DFT results

- Sn-doped GaAs (F-43m, 6.25% of Ga sites substituted, 1.4×10²¹ cm⁻³), periodically doped with neutral impurities, r2SCAN cell parameters from before doping, excluding SOC: TASK on r2SCAN geometries (remark: not checked against measurements) conduction band energy at the L point with respect to the CBM in the pristine host 0.340 eV, L-valley energy shift with respect to the CB edge due to doping 0.015 eV
- GaAs (F-43m) with Be on 6.25% of the Ga sites (1.4×10²¹ cm⁻³), periodic array of neutral dopants, at the undoped r2SCAN lattice, no spin-orbit coupling: r2SCAN meta-GGA (remark: not checked against measurements) conduction band energy at the L point with respect to the CBM in the pristine host 0.411 eV, L-valley energy shift with respect to the CB edge due to doping -0.050 eV
- GaAs (F-43m) with Te on 3.12% of the As sites (6.9×10²⁰ cm⁻³), periodic array of neutral dopants, at the undoped r2SCAN lattice, no spin-orbit coupling: LAK on r2SCAN geometries (remark: not checked against measurements) conduction band energy at the L point with respect to the CBM in the pristine host 0.269 eV, L-valley energy shift with respect to the CB edge due to doping -0.014 eV
- heavily doped GaAs (F-43m) with 1.56% substitution of As by S ([S] = 3.4×10²⁰ cm⁻³), periodically doped with neutral impurities, r2SCAN cell parameters from before doping, excluding SOC: r2SCAN meta-GGA (remark: not checked against measurements) conduction band energy at the L point with respect to the CBM in the pristine host 0.410 eV, L-valley energy shift with respect to the CB edge due to doping 0.053 eV
- Si-doped GaAs (F-43m, 6.25% of Ga sites substituted, 1.4×10²¹ cm⁻³), periodically doped with neutral impurities, r2SCAN cell parameters from before doping, excluding SOC: TASK on r2SCAN geometries (remark: not checked against measurements) conduction band energy at the L point with respect to the CBM in the pristine host 0.340 eV, L-valley energy shift with respect to the CB edge due to doping -0.015 eV
- GaAs (F-43m) with Bi on 3.12% of the As sites (6.9×10²⁰ cm⁻³), periodic array of neutral dopants, at the undoped r2SCAN lattice, no spin-orbit coupling: r2SCAN meta-GGA (remark: not checked against measurements) conduction band energy at the L point with respect to the CBM in the pristine host 0.409 eV, L-valley energy shift with respect to the CB edge due to doping 0.001 eV
- SiGe (F-43m) with Tl on 3.12% of the Ge sites (7.3×10²⁰ cm⁻³), ordered alloy, periodic array of neutral dopants, at the undoped r2SCAN lattice, no spin-orbit coupling: r2SCAN meta-GGA (remark: not checked against measurements) conduction band energy at the L point with respect to the CBM in the pristine host 0.421 eV, L-valley energy shift with respect to the CB edge due to doping 0.009 eV
- Ga-doped SiGe (F-43m, 6.25% of Ge sites substituted, 1.5×10²¹ cm⁻³), chemically ordered alloy, periodic neutral impurities, r2SCAN lattice of the undoped host, spin-orbit coupling neglected: r2SCAN meta-GGA (remark: not checked against measurements) conduction band energy at the L point with respect to the CBM in the pristine host 0.421 eV, L-valley energy shift with respect to the CB edge due to doping 0.029 eV
- GaAs (F-43m) with Ge on 1.56% of the Ga sites (3.4×10²⁰ cm⁻³), periodic array of neutral dopants, at the undoped r2SCAN lattice, no spin-orbit coupling: r2SCAN meta-GGA (remark: not checked against measurements) conduction band energy at the L point with respect to the CBM in the pristine host 0.410 eV, L-valley energy shift with respect to the CB edge due to doping 0.081 eV
- heavily doped SiGe (F-43m) with 3.7% substitution of Ge by In ([In] = 8.7×10²⁰ cm⁻³), chemically ordered alloy, periodic neutral impurities, r2SCAN lattice of the undoped host, spin-orbit coupling neglected: HSE06 on r2SCAN geometries (remark: not checked against measurements) conduction band energy at the L point with respect to the CBM in the pristine host 0.430 eV, L-valley energy shift with respect to the CB edge due to doping 0.006 eV
- SiGe (F-43m) with C on 3.12% of the Si sites (7.3×10²⁰ cm⁻³), ordered alloy, periodic array of neutral dopants, at the undoped r2SCAN lattice, no spin-orbit coupling: HSE06 on r2SCAN geometries (remark: not checked against measurements) conduction band energy at the L point with respect to the CBM in the pristine host 0.427 eV, L-valley energy shift with respect to the CB edge due to doping -0.065 eV
- heavily doped SiGe (F-43m) with 0.926% substitution of Ge by In ([In] = 2.2×10²⁰ cm⁻³), chemically ordered alloy, periodic neutral impurities, r2SCAN lattice of the undoped host, spin-orbit coupling neglected: TASK on r2SCAN geometries (remark: not checked against measurements) conduction band energy at the L point with respect to the CBM in the pristine host 0.541 eV, L-valley energy shift with respect to the CB edge due to doping 0.004 eV
- heavily doped SiGe (F-43m) with 3.12% substitution of Si by Pb ([Pb] = 7.3×10²⁰ cm⁻³), chemically ordered alloy, periodic neutral impurities, r2SCAN lattice of the undoped host, spin-orbit coupling neglected: LAK on r2SCAN geometries (remark: not checked against measurements) conduction band energy at the L point with respect to the CBM in the pristine host 0.451 eV, L-valley energy shift with respect to the CB edge due to doping 0.003 eV
- heavily doped GaAs (F-43m) with 3.12% substitution of Ga by Zn ([Zn] = 6.9×10²⁰ cm⁻³), periodically doped with neutral impurities, r2SCAN cell parameters from before doping, excluding SOC: TASK on r2SCAN geometries (remark: not checked against measurements) conduction band energy at the L point with respect to the CBM in the pristine host 0.337 eV, L-valley energy shift with respect to the CB edge due to doping 0.004 eV
- Zn-doped GaAs (F-43m, 6.25% of Ga sites substituted, 1.4×10²¹ cm⁻³), periodically doped with neutral impurities, r2SCAN cell parameters from before doping, excluding SOC: LAK on r2SCAN geometries (remark: not checked against measurements) conduction band energy at the L point with respect to the CBM in the pristine host 0.276 eV, L-valley energy shift with respect to the CB edge due to doping -0.003 eV
- SiGe (F-43m) with B on 3.12% of the Ge sites (7.3×10²⁰ cm⁻³), ordered alloy, periodic array of neutral dopants, at the undoped r2SCAN lattice, no spin-orbit coupling: TASK on r2SCAN geometries (remark: not checked against measurements) conduction band energy at the L point with respect to the CBM in the pristine host 0.541 eV, L-valley energy shift with respect to the CB edge due to doping -0.013 eV